At the r²SCAN level, a (111) slab of Ti3Si2 (P4/mbm, no. 127) shows a γ_surf of 2.26 J m⁻².
At the r²SCAN level, a (001) slab of ordered Hf0.25Ti0.75Si (Pm, no. 6) shows a γ_surf of 1.95 J m⁻².